r2SCAN predicts that Ag$_{2}$Pd$_{5}$Fe (No. 139) has an electron occupation of the 3d subshell per iron atom of 6.3, a DOS-weighted average of E − E$_{F}$ over occupied Fe 3d states of -4.05 eV, an electron occupation of the 4d subshell per palladium atom of 9.4, a DOS-weighted average of E − E$_{F}$ over occupied Pd 4d states of -2.56 eV, an electron occupation of the 4d subshell per silver atom of 9.8 and a DOS-weighted average of E − E$_{F}$ over occupied Ag 4d states of -4.37 eV.
r2SCAN predicts that Ni$_{14}$MgCa$_{3}$ (No. 160) has an electron occupation of the 3d subshell per nickel atom of 8.9 and a DOS-weighted average of E − E$_{F}$ over occupied Ni 3d states of -1.90 eV.
r²SCAN+U gives BaCuCO$_{3}$F$_{2}$ (No. 176) an electron occupation of the 2p subshell per oxygen atom of 4.9, an occupied O 2p band center relative to the valence band maximum of -3.56 eV, an electron occupation of the 2p subshell per fluorine atom of 5.8 and an occupied F 2p band center relative to the valence band maximum of -3.26 eV.
r2SCAN gives LaFeSn3 (I4mm) an electron occupation of the 5s subshell per tin atom of 1.5, a DOS-weighted average of E − E$_{F}$ over occupied Sn 5s states of -7.29 eV, an electron occupation of the 5p subshell per tin atom of 2.7 and a DOS-weighted average of E − E$_{F}$ over occupied Sn 5p states of -2.78 eV.
r²SCAN+rVV10 predicts that Bi4Te3 (R-3m) has an electron occupation of the 5p subshell per tellurium atom of 4.3 and a DOS-weighted average of E − E$_{F}$ over occupied Te 5p states of -3.02 eV.
r²SCAN+rVV10 gives PdNiTe$_{4}$ (No. 10) an electron occupation of the 5p subshell per tellurium atom of 4.1 and a DOS-weighted average of E − E$_{F}$ over occupied Te 5p states of -3.59 eV.
r2SCAN predicts that Pd$_{5}$Ca$_{2}$As$_{2}$ (No. 123) has an electron occupation of the 4d subshell per palladium atom of 9.4, a DOS-weighted average of E − E$_{F}$ over occupied Pd 4d states of -2.95 eV, an electron occupation of the 4s subshell per arsenic atom of 1.6, a DOS-weighted average of E − E$_{F}$ over occupied As 4s states of -11.94 eV, an electron occupation of the 4p subshell per arsenic atom of 3.8 and a DOS-weighted average of E − E$_{F}$ over occupied As 4p states of -4.21 eV.
r²SCAN+rVV10 predicts that ZrSe2S (P21/m) has an electron occupation of the 4d subshell per zirconium atom of 2.8, an electron occupation of the 4p subshell per selenium atom of 4.4, an occupied Se 4p band center relative to the valence band maximum of -2.83 eV, an electron occupation of the 3p subshell per sulfur atom of 4.3 and an occupied S 3p band center relative to the valence band maximum of -3.58 eV.
r²SCAN+rVV10 gives AlIn$_{3}$Sb$_{4}$ (No. 215) an electron occupation of the 5s subshell per indium atom of 1.1, an occupied In 5s band center relative to the valence band maximum of -5.90 eV, an electron occupation of the 5p subshell per indium atom of 1.9, an electron occupation of the 3p subshell per aluminum atom of 1.9, an electron occupation of the 5s subshell per antimony atom of 1.5 and an occupied Sb 5s band center relative to the valence band maximum of -9.36 eV.
r2SCAN gives GaCu$_{2}$Ni$_{5}$ (No. 139) an electron occupation of the 3d subshell per nickel atom of 8.9, a DOS-weighted average of E − E$_{F}$ over occupied Ni 3d states of -1.89 eV, an electron occupation of the 3d subshell per copper atom of 9.7, a DOS-weighted average of E − E$_{F}$ over occupied Cu 3d states of -2.93 eV, an electron occupation of the 4s subshell per gallium atom of 1.3 and a DOS-weighted average of E − E$_{F}$ over occupied Ga 4s states of -7.67 eV.
r²SCAN+rVV10 gives C$_{19}$H$_{14}$Au$_{2}$Cl$_{2}$NP (No. 2) an electron occupation of the 2p subshell per carbon atom of 2.9, an occupied C 2p band center relative to the valence band maximum of -4.44 eV, an electron occupation of the 3p subshell per phosphorus atom of 2.7, an occupied P 3p band center relative to the valence band maximum of -4.40 eV, an electron occupation of the 3p subshell per chlorine atom of 5.6 and an occupied Cl 3p band center relative to the valence band maximum of -1.52 eV.
r²SCAN+rVV10 predicts that C$_{30}$H$_{18}$CuN$_{2}$O$_{8}$Re$_{2}$S$_{10}$ (No. 2) has an electron occupation of the 5d subshell per rhenium atom of 3.9, an occupied Re 5d band center relative to the valence band maximum of -6.53 eV, an electron occupation of the 2p subshell per carbon atom of 2.7, an occupied C 2p band center relative to the valence band maximum of -6.22 eV, an electron occupation of the 2p subshell per oxygen atom of 4.7 and an occupied O 2p band center relative to the valence band maximum of -4.33 eV.